DFT (r2SCAN) gives the Na2Pd(NO3)4 (010) surface in No. 14 (terminated by a half-occupied layer of O over N, 2 O, a half-occupied layer of O, O, N, Na, O, Pd, O, Na, N, O, 2 O, 2 O, N, N, 2 O, 2 O and O) a surface energy of 0.26 J/m².
r2SCAN+rVV10 predicts that the C6H4Cl2CuN2S (100) surface in No. 11 (terminated by 2 Cl over C4N2H2S) has a surface energy of 0.21 J/m².